| Crystal | Space group | Case | experiment | Theory | Remark | Result |
|---|---|---|---|---|---|---|
| Nb2W3 | I4/mmm | Vac_W^{0} (next to 4 Nb and 4 W), supercell of 25 atoms | - | r²SCAN | - | density of states within about 0.4 eV of the Fermi level 0.647 states/eV per atom |
| ordered In0.25Ga0.25Al0.5N | I-4 | (100) surface, 11.5 Å thick film | - | SevenNet-l3i5 (machine-learned potential) | - | surface energy 2.4 J/m² |
| Li2Ag2SO | Immm | - | - | GGA-PBE | - | density 4.348 g/cm³; mean distance to the nearest neighbour 2.104 Å; lattice constant a 4.125 Å; lattice constant b 9.881 Å; lattice constant c 10.41 Å; mean distance from O to its 6 nearest neighbours 2.062 Å |
| InGaMgO4 | R3m | neutral Ga interstitial, 28-atom cell, from the pure elements | - | LDA | - | formation energy 4.6 eV |
| rhombohedral Bi | - | - | - | GGA-PBEsol | - | density of states within about 0.2 eV of the Fermi level 0.107 states/eV per atom |
| BaTaO3 | Pm-3m | - | - | GGA-PBEsol | - | lattice constant a 4.083 Å; density 8.936 g/cm³; mean distance to the nearest neighbour 2.211 Å; mean distance from Ta to its 6 nearest neighbours 2.041 Å |
| Ta6NbC7 | R-3m | Si_C (site 4 of 4), dopant: Si, 4.76% | - | GGA-PBEsol | - | density of states within about 0.4 eV of the Fermi level 0.329 states/eV per atom |
| TaGa2Al | - | (100) film, about 8 Å thick | - | GGA-PBEsol | - | lattice constant a 3.797 Å; lattice constant b 8.640 Å; mean distance to the nearest neighbour 2.672 Å; height between the outermost atoms 5.963 Å |
| RuCu3Al8 | C222 | Zn_Cu (site 2 of 3), 1 out of 9 | - | SevenNet-l3i5 (machine-learned potential) | - | substitution energy 0.8 eV |
| Ni6AlBi | Pmm2 | - | - | MACE-MPA-0 (machine-learned potential) | - | volume 13 Å³ per atom |
| anosovite-type Ta3N5 | - | (001) surface, 10.3 Å thick film | - | PET-OMat-S (machine-learned potential) | - | surface energy 1.6 J/m² |
| SbNbSe4 | P2/m | isolated sheet, thickness 1 layer | - | LDA | - | density of states within about 0.2 eV of the Fermi level 0.216 states/eV per atom |
| Mg2TiSnO6 | R3 | - | - | MACE-MPA-0+D3(BJ) (machine-learned potential) | - | formation energy -2.7 eV per atom |
| ordered Sb2Se0.5Te2.5 | C2/m | Pb_Sb (next to 3 Se and 3 Te), 1 out of 12 | - | PBE+D3(BJ) | - | substitution energy -0.2 eV |
| ordered Ge0.75Si0.25 | P63mc | (10-10) surface, 10.3 Å film with H-terminated surfaces | - | LDA | - | electron affinity 3.7 eV |
| SnO2 | P42/nmc | (100) surface, 7.2 Å thick film | SnO2 (P42/mnm): ionisation energy 8.6 eV | LDA | - | ionization potential 7.1 eV |
| Ti4C3N | R-3m | neutral Ti vacancy (next to 6 C), 32-atom cell, from the pure elements | - | MACE-MPA-0 (machine-learned potential) | - | formation energy 7.3 eV |
| TaWMo | I4mm | (100) surface, 7.9 Å thick film | - | EAM (force field) | - | surface energy 2.6 J/m² |
| NbMoN2 | P-6m2 | Vac_Nb^{0}, pure-element reservoirs, 48-atom supercell | - | GGA-PBEsol | - | formation energy 0.7 eV |
| NaAlI4 | Pnma | Vac_Na^{0}, pure-element reservoirs, 24-atom supercell | - | r²SCAN | - | formation energy 3.8 eV |
| ordered Ba0.5Sr0.5ZrO3 | Cmmm | - | - | r²SCAN | - | volume 14 Å³ per atom |
| ordered In0.5Al0.5P0.5Sb0.5 | R3m | (11-20) surface, 4.2 Å thick film | - | LDA | - | ionization potential 5.5 eV |
| chalcopyrite CuGaSe2 | I-42d | (110) surface, 4.0 Å film | - | CHGNet 0.3.0 (machine-learned potential) | - | surface energy 0.2 J/m² |
| InAlN2 | P3m1 | Zn substituting for In (site 2 of 3), 11.1% Zn | - | GGA-PBEsol | doubtful | net spin moment of the cell 0.179 μB; largest spin moment on one atom 0.026 μB |
| CdO | Fm-3m | (110) surface, 6.6 Å film | CdO (Fm-3m): mean surface energy 0.5 J/m² (rough surface enthalpy from heat of dissolution of powder, heat of solution calorimetry) | BLYP | doubtful: it includes the strain energy of another functional's geometry | surface energy 0.9 J/m² |
| Nb6AsP5 | Imm2 | - | - | GGA-PBE | doubtful: it includes the strain energy of another functional's geometry | formation energy -1.0 eV per atom |
| LiNa2CuSe2 | P-6m2 | Cl_Se (next to 3 Li), dopant: Cl, 12.5% | - | GGA-PBEsol | doubtful | net spin moment of the cell 0.122 μB; largest spin moment on one atom 0.005 μB |
| Hf2InC MAX phase | P63/mmc | (10-10) surface, 5.8 Å film | - | GGA-PBE | - | mean distance to the nearest neighbour 2.448 Å; distance between the film's outermost nuclei 7.028 Å; shortest distance between two atoms 2.201 Å |
| NaBiTi2O6 | R3 | Bi_Ti^{0} (6-fold site), pure-element reservoirs, 40-atom supercell | - | GGA-PBEsol | - | formation energy 7.6 eV |
| WSiC2 | P3m1 | - | - | LDA | doubtful: it includes the strain energy of another functional's geometry | formation energy 0.3 eV per atom |
| WMo2 | P-3m1 | - | - | GGA-PBE | - | density of states within about 0.2 eV of the Fermi level 0.553 states/eV per atom; mean Fermi velocity 7.816 10⁵ m/s |
| RuC2 | Pmmn | (100) surface, 3.8 Å thick film | - | optB88-vdW | - | density of states within about 0.2 eV of the Fermi level 0.883 states/eV per atom |